Computed values

Cd$_{3}$Zn$_{3}$SeTe$_{5}$ (P3m1, No. 156), neutral Te-on-Zn antisite defect (next to 1 Se and 3 Te), pure-element reservoirs, 36-atom supercell
functional: DFT-LDA
remark: doubtful: it includes the strain energy of another functional's geometry
formation enthalpy: 1.9 eV